formula; case; functional; remark; result
a-InGaZnO4 (cooling rate 3 K/ps); "O atom (bonded to 2 In, 1 Ga and 1 Zn; 3.64 Å from the defect) at an O vacancy holding two H (charge +2; as one H on metal and a hydroxyl; the missing O was bonded to 1 In, 1 Ga and 1 Zn; nearest metals In at 2.0 Å, Ga at 2.0 Å, Zn at 2.5 Å, Zn at 2.9 Å and Ga at 2.9 Å)"; HSE06 on r2SCAN geometries; "such values missed their lab check; a learned potential made the glass; the sign means little, as η is near 1"; ¹⁷O quadrupole coupling C_Q (eQV_zz/h) -2.13 MHz
m-HfO2; Re_Hf center, total magnetic moment 0 μB for q = +3 and 1 μB for q = +2; DFT-r2SCAN; such energies were too low in their lab check; Eem^vert (e⁻ capture, initial q = +3) 3.04 eV
bare Ru(0001); "reaction MoO2Cl2 → MoO2Cl* + Cl* at a full inhibitor layer of acetylacetone (enol) (bound by Hacac → C5H7O2* + ½ H2; 2.5 per nm²), less one molecule per cell,, 1.57 nm² cell, gas at 10 Pa"; transition-state theory on optB88-vdW//r2SCAN+rVV10; "not checked against measurements; an upper limit; with estimated vibrations"; "log10 of the net turnover frequency in s⁻¹ at 250 °C, neglecting competing reactions 4.2; log10 of the net turnover frequency in s⁻¹ at 400 °C, neglecting competing reactions 4.2; log10 of the net turnover frequency in s⁻¹ at 550 °C, neglecting competing reactions 4.0"
low quartz (SiO2); Mg_Si–H_i, total magnetic moment 1 μB for q = -2 and 0 μB for q = -3; DFT-HSE06; "one charge is never the lowest (negative U); the pair isn't bound at some charges; an unsure charge correction"; "ΔQ in the one-dimensional configuration coordinate diagram (-2/-3) 7.33 amu^½ Å; maximum ionic displacement between the -2 and -3 charge states 1.46 angstrom"
otherwise clean Si(001)-2×1; band of the antisymmetric Si-H stretch of SiH2 bonded to two Si (one mode per cell) at the reacting site before the step SiH2* → Si* + H2(g) (bridging the two atoms of one dimer (Si and Si)), 2.4 nm² cell; rev-vdW-DF2; not checked against measurements; IR intensity per cell from the dynamic dipole normal to the surface 0.0 km/mol